First-principles data

formula; system; method; remark; result
Pca2_1 Hf₀.₅Zr₀.₅O₂(111) ferroelectric capacitor with Rh(111) electrodes under short-circuit boundary conditions; 6 cation planes thick, ordered alloy, fcc Rh strained to fit the film, abrupt single-domain model, polarization counted from cubic fluorite, at the interface that the polarization points toward; r2SCAN+rVV10; not checked against measurements; "d(outermost film cations–first electrode plane) 2.74 Å; buckling of the first electrode layer 0.19 Å; net charge of the nearer electrode half by Bader partitioning, normalised to interface area -1.14 e/nm²; average Bader charge of the film's outermost O atoms -1.25 e; height of the film's outermost O atom relative to its last cation plane 0.78 Å"
a shorted capacitor of polar (Pca21) Hf0.5Zr0.5O2 (111) between Ru(0001) electrodes; 6 cation planes thick, ordered alloy, hcp Ru strained to fit the film, abrupt single-domain model, polarization counted from cubic fluorite, with 1/2 O removed and 1/2 N added for each outermost cation at its top interface, polarized toward the top interface, at the interface that the polarization points away from; r2SCAN+rVV10; not checked against measurements; "d(outermost film cations–first electrode plane) 2.87 Å; buckling of the first electrode layer 0.14 Å; net charge of the nearer electrode half by Bader partitioning, normalised to interface area 1.20 e/nm²; average Bader charge of the film's outermost O atoms -1.24 e; height of the film's outermost O atom relative to its last cation plane 0.96 Å"
shorted MIM capacitor with a wurtzite AlN(0001) dielectric and Cr(110) electrodes; 8 cation planes thick, bcc Cr strained to fit the film, abrupt single-domain model, at the interface that the polarization points away from; r2SCAN+rVV10; not checked against measurements; "d(outermost film cations–first electrode plane) 2.47 Å; buckling of the first electrode layer 0.48 Å; net charge of the nearer electrode half by Bader partitioning, normalised to interface area 4.76 e/nm²; average Bader charge of the film's outermost N atoms -2.21 e; height of the film's outermost N atom relative to its last cation plane 0.69 Å"
short-circuited capacitor of tetragonal P4mm BaTiO₃(001) with Co-terminated CoAl(001) electrodes; 16 cation planes thick, ending in TiO2 below and BaO above, CsCl-type CoAl strained to fit the film, abrupt single-domain model, polarized toward the top interface, at the interface that the polarization points toward; r2SCAN+rVV10; not checked against measurements; "d(outermost film cations–first electrode plane) 2.26 Å; buckling of the first electrode layer 0.24 Å; net charge of the nearer electrode half by Bader partitioning, normalised to interface area -0.31 e/nm²; average Bader charge of the film's outermost O atoms -1.25 e; height of the film's outermost O atom relative to its last cation plane 0.08 Å"
(001)-oriented polar orthorhombic Hf₀.₅Zr₀.₅O₂ (space group Pca2_1) between short-circuited titanium-terminated TiN(111) electrodes; 10 cation planes thick, ordered alloy, rock-salt TiN strained to fit the film, abrupt single-domain model, polarization counted from cubic fluorite, at the interface that the polarization points toward; r2SCAN+rVV10; "not checked against measurements; the film became distorted at an interface; the film reconstructed here"; "d(outermost film cations–first electrode plane) 2.63 Å; buckling of the first electrode layer 0.21 Å; net charge of the nearer electrode half by Bader partitioning, normalised to interface area 5.90 e/nm²; average Bader charge of the film's outermost O atoms -1.41 e; height of the film's outermost O atom relative to its last cation plane 1.54 Å"
capacitor stack at 0 V (film: wurtzite GaN (0001), both electrodes: Co (0001)); 8 cation planes thick, hcp Co strained to fit the film, abrupt single-domain model, at the interface that the polarization points toward; r2SCAN+rVV10; "not checked against measurements; an electrode reconstructed"; "d(outermost film cations–first electrode plane) 2.32 Å; buckling of the first electrode layer 0.17 Å; net charge of the nearer electrode half by Bader partitioning, normalised to interface area -1.32 e/nm²; mean magnetic moment in the electrode's first plane 1.78 μB; average Bader charge of the film's outermost N atoms -1.57 e; height of the film's outermost N atom relative to its last cation plane -0.70 Å"
a shorted capacitor of polar (Pca21) Hf0.5Zr0.5O2 (001) between RhAl(110) electrodes; 8 cation planes thick, ordered alloy, CsCl-type RhAl strained to fit the film, abrupt single-domain model, polarization counted from cubic fluorite, at the interface that the polarization points away from; r2SCAN+rVV10; not checked against measurements; "d(outermost film cations–first electrode plane) 2.77 Å; buckling of the first electrode layer 0.56 Å; net charge of the nearer electrode half by Bader partitioning, normalised to interface area 4.27 e/nm²; average Bader charge of the film's outermost O atoms -1.42 e; height of the film's outermost O atom relative to its last cation plane 1.71 Å"
ferroelectric orthorhombic (Pca2_1) Hf₀.₅Zr₀.₅O₂ (001) film sandwiched between short-circuited VO₂-terminated SrVO₃(001) electrodes; 8 cation planes thick, ordered alloy, cubic perovskite SrVO3 strained to fit the film, abrupt single-domain model, polarization counted from cubic fluorite, at the interface that the polarization points toward; r2SCAN+rVV10; "not checked against measurements; the electrode is strained by up to 6.8%; an electrode reconstructed"; "d(outermost film cations–first electrode plane) 1.92 Å; buckling of the first electrode layer 0.62 Å; net charge of the nearer electrode half by Bader partitioning, normalised to interface area -2.99 e/nm²; average Bader charge of the film's outermost O atoms -1.28 e; height of the film's outermost O atom relative to its last cation plane 0.14 Å"
(001)-oriented SrRuO₃/P4mm-PbTiO₃/SrRuO₃ heterostructure with RuO₂-terminated electrodes under short-circuit boundary conditions; 17 cation planes thick, ending in PbO, at -2% biaxial strain, cubic perovskite SrRuO3 strained to fit the film, abrupt single-domain model, at the interface that the polarization points toward; r2SCAN+rVV10; not checked against measurements; "d(outermost film cations–first electrode plane) 1.70 Å; buckling of the first electrode layer 0.19 Å; net charge of the nearer electrode half by Bader partitioning, normalised to interface area -3.46 e/nm²; average Bader charge of the film's outermost O atoms -1.17 e; height of the film's outermost O atom relative to its last cation plane -0.42 Å"
(001)-oriented polar orthorhombic ZrO₂ (space group Pca2_1) between short-circuited (0001)-oriented rhenium electrodes; 8 cation planes thick, hcp Re strained to fit the film, abrupt single-domain model, polarization counted from cubic fluorite, at the interface that the polarization points toward; r2SCAN+rVV10; "not checked against measurements; the electrode is strained by up to 6.0%"; "d(outermost film cations–first electrode plane) 2.56 Å; buckling of the first electrode layer 0.08 Å; net charge of the nearer electrode half by Bader partitioning, normalised to interface area -1.05 e/nm²; average Bader charge of the film's outermost O atoms -1.24 e; height of the film's outermost O atom relative to its last cation plane 0.39 Å"
TaN/GaN/TaN stack in short circuit ((0001)-oriented wurtzite film, Ta-terminated (111) electrodes); 8 cation planes thick, rock-salt TaN strained to fit the film, single domain, at the interface that the polarization points toward; r2SCAN+rVV10; "not checked against measurements; an interface reacted; the film reconstructed here"; "d(outermost film cations–first electrode plane) 3.00 Å; buckling of the first electrode layer 0.00 Å; net charge of the nearer electrode half by Bader partitioning, normalised to interface area 13.56 e/nm²; average Bader charge of the film's outermost N atoms -1.63 e; height of the film's outermost N atom relative to its last cation plane 1.92 Å"
NbN/Ga₀.₆₇Sc₀.₃₃N/NbN stack in short circuit ((0001)-oriented wurtzite film, N-terminated (111) electrodes); single-domain film 8 cation planes thick, atomically sharp contacts, less abundant cation ordered in zigzag chains, rock-salt NbN strained to match the film, interface at the tail of the polarization vector; r2SCAN+rVV10; "not checked against measurements; the electrode is strained by up to 6.2%; an electrode reconstructed"; "d(outermost film cations–first electrode plane) 2.94 Å; buckling of the first electrode layer 0.24 Å; net charge of the nearer electrode half by Bader partitioning, normalised to interface area 1.40 e/nm²; average Bader charge of the film's outermost N atoms -1.62 e; height of the film's outermost N atom relative to its last cation plane 0.72 Å"
short-circuited NiSi₂(111)/ZrO₂(111)/NiSi₂(111) capacitor with a ferroelectric Pca2_1 film and Si-terminated electrodes; 6 cation planes thick, fluorite-type NiSi2 strained to fit the film, abrupt single-domain model, polarization counted from cubic fluorite, at the interface that the polarization points away from; r2SCAN+rVV10; "not checked against measurements; the electrode is strained by up to 5.6%; the film reconstructed here"; "d(outermost film cations–first electrode plane) 2.61 Å; buckling of the first electrode layer 0.25 Å; net charge of the nearer electrode half by Bader partitioning, normalised to interface area 3.04 e/nm²; average Bader charge of the film's outermost O atoms -1.40 e; height of the film's outermost O atom relative to its last cation plane 1.20 Å"
(001)-oriented polar orthorhombic Hf₀.₅Zr₀.₅O₂ (space group Pca2_1) between short-circuited (110)-oriented tungsten electrodes; 4 cation planes thick, ordered alloy, bcc W strained to fit the film, abrupt single-domain model, polarization counted from cubic fluorite, at the interface that the polarization points away from; r2SCAN+rVV10; not checked against measurements; "d(outermost film cations–first electrode plane) 2.81 Å; buckling of the first electrode layer 0.23 Å; net charge of the nearer electrode half by Bader partitioning, normalised to interface area 3.33 e/nm²; average Bader charge of the film's outermost O atoms -1.25 e; height of the film's outermost O atom relative to its last cation plane 1.49 Å"
SrRuO₃(001)/wz-AlN(0001)/SrRuO₃(001) heterostructure in short circuit with RuO₂ electrode termination at both interfaces; 8 cation planes thick, cubic perovskite SrRuO3 strained to fit the film, single domain, at the interface that the polarization points away from; r2SCAN+rVV10; "not checked against measurements; an electrode reconstructed; an interface reacted"; "d(outermost film cations–first electrode plane) 2.23 Å; buckling of the first electrode layer 2.90 Å; net charge of the nearer electrode half by Bader partitioning, normalised to interface area -4.13 e/nm²; average Bader charge of the film's outermost N atoms -1.55 e; height of the film's outermost N atom relative to its last cation plane 2.65 Å"
short-circuited capacitor of tetragonal P4mm BaTiO₃(001) with Ir-terminated IrAl(001) electrodes; 17 cation planes thick, ending in TiO2, CsCl-type IrAl strained to fit the film, abrupt single-domain model, at the interface that the polarization points toward; r2SCAN+rVV10; "not checked against measurements; the electrode is strained by up to 6.2%"; "d(outermost film cations–first electrode plane) 1.96 Å; buckling of the first electrode layer 0.00 Å; net charge of the nearer electrode half by Bader partitioning, normalised to interface area 0.19 e/nm²; average Bader charge of the film's outermost O atoms -1.17 e; height of the film's outermost O atom relative to its last cation plane -0.12 Å"